compound; symmetry; theory; mean Bader charge (Zr) [e]; mean Bader charge (Ru) [e]; mean Bader charge (Cu) [e]
Cu₂RuZr₃; P4/mmm; DFT (r2SCAN); 1.37; -1.63; -1.24